DFT results

Ba$_{3}$SrMg$_{4}$ (P4/mmm, tetragonal); SevenNet-l3i5 (machine-learned potential); shear modulus (Hill average): 8.09 GPa; Young's modulus (Hill average): 20.75 GPa; elastic constant C11: 20.94 GPa; elastic constant C12: 12.96 GPa; elastic constant C13: 13.51 GPa; elastic constant C33: 21.20 GPa
V$_{2}$ZrCo$_{3}$ (P4/mmm, tetragonal); r²SCAN (remark: doubtful); shear modulus (Hill average): 77.09 GPa; Young's modulus (Hill average): 201.8 GPa; elastic constant C11: 255.7 GPa; elastic constant C12: 121.6 GPa; elastic constant C13: 138.6 GPa; elastic constant C33: 281.1 GPa
SrCrO$_{2}$ (P4/mmm, tetragonal), on the lattice of SrCuO2; r²SCAN (remark: doubtful); shear modulus (Hill average): 86.34 GPa; Young's modulus (Hill average): 216.7 GPa; elastic constant C11: 367.7 GPa; elastic constant C12: 101.7 GPa; elastic constant C13: 72.13 GPa; elastic constant C33: 183.2 GPa
Mg2CoAs2O8 (P-1); PET-OMat-S (machine-learned potential); shear modulus (Hill average): 36.16 GPa; Young's modulus (Hill average): 92.35 GPa; Poisson's ratio (Hill average): 0.277; longitudinal speed of sound in a polycrystal: 5.502 km/s; transverse speed of sound in a polycrystal: 3.056 km/s; elastic Debye temperature: 434.2 K
Er3PbB (Pm-3m); PET-OMat-S (machine-learned potential); shear modulus (Hill average): 55.26 GPa; Young's modulus (Hill average): 129.2 GPa; elastic constant C11: 153.4 GPa; elastic constant C12: 20.87 GPa; elastic constant C44: 48.95 GPa; Poisson's ratio (Hill average): 0.169
Sc$_{2}$Pd$_{4}$ZnIn (C2, monoclinic); PET-OMAD-S (machine-learned potential); shear modulus (Hill average): 30.03 GPa; Young's modulus (Hill average): 83.53 GPa; highest zone-centre vibration of the computed cell: 236.8 cm⁻¹; energy relative to the R-3m order: -0.148 meV/atom; Poisson's ratio (Hill average): 0.391; longitudinal speed of sound in a polycrystal: 4.339 km/s
Ti3Pt12Cu (P4/mmm); SevenNet-0 (machine-learned potential); shear modulus (Hill average): 52.25 GPa; Young's modulus (Hill average): 145.6 GPa; elastic constant C11: 282.1 GPa; elastic constant C12: 200.0 GPa; elastic constant C13: 200.0 GPa; elastic constant C33: 281.4 GPa
V$_{3}$Co$_{2}$Pt (P4/mmm, tetragonal); PBEsol (remark: doubtful); shear modulus (Hill average): 105.5 GPa; Young's modulus (Hill average): 278.4 GPa; elastic constant C33: 395.5 GPa; Poisson's ratio (Hill average): 0.319; longitudinal speed of sound in a polycrystal: 6.119 km/s; transverse speed of sound in a polycrystal: 3.154 km/s
MgGa$_{2}$S$_{2}$Se$_{2}$ (P1, triclinic); PET-OMat-S (machine-learned potential); shear modulus (Hill average): 19.77 GPa; Young's modulus (Hill average): 49.91 GPa; Poisson's ratio (Hill average): 0.262; longitudinal speed of sound in a polycrystal: 4.064 km/s; transverse speed of sound in a polycrystal: 2.307 km/s; elastic Debye temperature: 262.4 K
TaW$_{4}$Mo$_{4}$ (I4/mmm, tetragonal); EAM (force field); shear modulus (Hill average): 127.8 GPa; Young's modulus (Hill average): 331.6 GPa; elastic constant C11: 444.4 GPa; elastic constant C12: 190.7 GPa; elastic constant C13: 186.8 GPa; elastic constant C33: 443.9 GPa
Sr$_{2}$In (P$\bar{6}$2m, hexagonal); HSE12; shear modulus (Hill average): 14.38 GPa; Young's modulus (Hill average): 35.45 GPa; elastic constant C11: 42.73 GPa; elastic constant C12: 14.73 GPa; elastic constant C13: 14.49 GPa; elastic constant C33: 29.32 GPa
ZnCu$_{7}$ (Fm$\bar{3}$m, cubic); GFN1-xTB (tight binding); shear modulus (Hill average): 9.59 GPa; Young's modulus (Hill average): 27.37 GPa; elastic constant C11: 70.40 GPa; elastic constant C12: 58.36 GPa; elastic constant C44: 13.11 GPa; Poisson's ratio (Hill average): 0.427
Li$_{2}$CdGeS$_{4}$ (I$\bar{4}$2m, tetragonal); PET-MAD-S 1.6 (machine-learned potential); shear modulus (Hill average): 19.52 GPa; Young's modulus (Hill average): 51.00 GPa; elastic constant C11: 65.28 GPa; elastic constant C12: 43.97 GPa; elastic constant C13: 33.13 GPa; elastic constant C33: 51.76 GPa
Mg$_{2}$ZrAg (I4/mmm, tetragonal); PET-OMat-S (machine-learned potential); shear modulus (Hill average): 26.99 GPa; Young's modulus (Hill average): 71.45 GPa; elastic constant C11: 130.9 GPa; elastic constant C12: 13.37 GPa; elastic constant C13: 59.20 GPa; elastic constant C33: 82.25 GPa
Ca$_{3}$MgZn$_{2}$N$_{2}$P$_{2}$ (Pm, monoclinic); PET-OMat-S (machine-learned potential); shear modulus (Hill average): 24.16 GPa; Young's modulus (Hill average): 63.98 GPa; Poisson's ratio (Hill average): 0.324; longitudinal speed of sound in a polycrystal: 5.232 km/s; transverse speed of sound in a polycrystal: 2.671 km/s; elastic Debye temperature: 340.6 K
ZrCu$_{2}$Ni$_{2}$In (P$\bar{4}$m2, tetragonal); PET-OMat-S (machine-learned potential); shear modulus (Hill average): 57.98 GPa; Young's modulus (Hill average): 152.5 GPa; elastic constant C11: 224.6 GPa; elastic constant C12: 79.70 GPa; elastic constant C13: 108.3 GPa; elastic constant C33: 195.9 GPa
W$_{5}$Al$_{2}$C$_{3}$ (R$\bar{3}$m, rhombohedral); PET-OMat-S (machine-learned potential); shear modulus (Hill average): 94.23 GPa; Young's modulus (Hill average): 246.8 GPa; elastic constant C11: 330.4 GPa; elastic constant C12: 118.5 GPa; elastic constant C13: 186.6 GPa; elastic constant C33: 308.3 GPa
Ru$_{3}$Ga (Pm$\bar{3}$m, cubic), on the lattice of Fe3Ga; SevenNet-0 (machine-learned potential); shear modulus (Hill average): 74.16 GPa; Young's modulus (Hill average): 209.8 GPa; elastic constant C11: 470.6 GPa; elastic constant C12: 380.7 GPa; elastic constant C44: 103.7 GPa; Poisson's ratio (Hill average): 0.415
ScZrNi$_{4}$Al$_{2}$ (P$\bar{6}$m2, hexagonal); SevenNet-l3i5 (machine-learned potential); shear modulus (Hill average): 46.72 GPa; Young's modulus (Hill average): 126.5 GPa; elastic constant C11: 213.0 GPa; elastic constant C12: 121.9 GPa; elastic constant C13: 105.3 GPa; elastic constant C33: 206.6 GPa
K$_{3}$MnCl$_{5}$ (I4/mcm, tetragonal); r²SCAN; shear modulus (Hill average): 9.02 GPa; Young's modulus (Hill average): 22.85 GPa; elastic constant C11: 24.27 GPa; elastic constant C12: 8.82 GPa; elastic constant C13: 13.67 GPa; elastic constant C33: 27.50 GPa
YCdAsO (P4/nmm, tetragonal); PBEsol; shear modulus (Hill average): 35.34 GPa; Young's modulus (Hill average): 91.93 GPa; elastic constant C11: 165.4 GPa; elastic constant C12: 45.50 GPa; elastic constant C13: 45.51 GPa
Hf$_{2}$Ir$_{3}$CuSi$_{4}$ (P$\bar{4}$m2, tetragonal); PET-OMat-S (machine-learned potential); shear modulus (Hill average): 36.49 GPa; Young's modulus (Hill average): 102.8 GPa; elastic constant C11: 199.3 GPa; elastic constant C12: 173.0 GPa; elastic constant C13: 179.6 GPa; elastic constant C33: 256.7 GPa
Al2SeSCl2 (Pm); rev-vdW-DF2; shear modulus (Hill average): 13.97 GPa; Young's modulus (Hill average): 35.48 GPa; median energy of the optical transitions: 7.113 eV; Poisson's ratio (Hill average): 0.270
Sc$_{2}$Fe$_{2}$Al (Immm, orthorhombic); PET-OMat-S (machine-learned potential); shear modulus (Hill average): 45.30 GPa; Young's modulus (Hill average): 118.7 GPa; Poisson's ratio (Hill average): 0.309; longitudinal speed of sound in a polycrystal: 5.926 km/s; transverse speed of sound in a polycrystal: 3.113 km/s; elastic Debye temperature: 409.3 K
Ti$_{3}$InO (Cmcm, orthorhombic); MACE-MPA-0 (machine-learned potential); shear modulus (Hill average): 56.92 GPa; Young's modulus (Hill average): 148.7 GPa; Poisson's ratio (Hill average): 0.306; longitudinal speed of sound in a polycrystal: 5.754 km/s; transverse speed of sound in a polycrystal: 3.043 km/s; elastic Debye temperature: 412.2 K
RbLiTeBr4Cl2 (C2), on the lattice of CsLiTeBr4Cl2; PBEsol; shear modulus (Hill average): 3.75 GPa; Young's modulus (Hill average): 9.78 GPa; Poisson's ratio (Hill average): 0.305; longitudinal speed of sound in a polycrystal: 2.059 km/s; transverse speed of sound in a polycrystal: 1.090 km/s
La6GeAs2 (Amm2); SevenNet-0 (machine-learned potential); shear modulus (Hill average): 8.56 GPa; Young's modulus (Hill average): 24.32 GPa; Poisson's ratio (Hill average): 0.421; longitudinal speed of sound in a polycrystal: 3.102 km/s; transverse speed of sound in a polycrystal: 1.143 km/s; elastic Debye temperature: 124.7 K
BaSrZn$_{6}$In (P$\bar{3}$m1, trigonal), P-3m1 order with 100% unlike pairs; PET-OMat-S (machine-learned potential); shear modulus (Hill average): 9.60 GPa; Young's modulus (Hill average): 26.50 GPa; highest zone-centre vibration of the computed cell: 149.7 cm⁻¹; energy relative to the P3m1 order: -1.062 meV/atom; Poisson's ratio (Hill average): 0.380; longitudinal speed of sound in a polycrystal: 2.905 km/s
AuSb$_{3}$O$_{6}$ (P2/m, monoclinic), on the lattice of AuBi3O6; SevenNet-l3i5+D3(BJ) (machine-learned potential); shear modulus (Hill average): 22.90 GPa; Young's modulus (Hill average): 60.81 GPa; Poisson's ratio (Hill average): 0.328; longitudinal speed of sound in a polycrystal: 3.541 km/s; transverse speed of sound in a polycrystal: 1.792 km/s; elastic Debye temperature: 240.8 K
TaAu$_{6}$Ni (P4/mmm, tetragonal); PET-OMat-S (machine-learned potential); shear modulus (Hill average): 13.30 GPa; Young's modulus (Hill average): 38.75 GPa; elastic constant C11: 155.5 GPa; elastic constant C12: 140.4 GPa; elastic constant C13: 147.3 GPa; elastic constant C33: 155.9 GPa
Ti3Mo4 (I4/mmm); MACE-MPA-0 (machine-learned potential); shear modulus (Hill average): 57.50 GPa; Young's modulus (Hill average): 156.2 GPa; elastic constant C11: 334.2 GPa; elastic constant C12: 100.5 GPa; elastic constant C13: 122.0 GPa; elastic constant C33: 292.2 GPa
TiTaCr$_{4}$ (F$\bar{4}$3m, cubic); SevenNet-0 (machine-learned potential); shear modulus (Hill average): 34.41 GPa; Young's modulus (Hill average): 98.29 GPa; elastic constant C11: 268.5 GPa; elastic constant C12: 206.9 GPa; elastic constant C44: 37.07 GPa; Poisson's ratio (Hill average): 0.428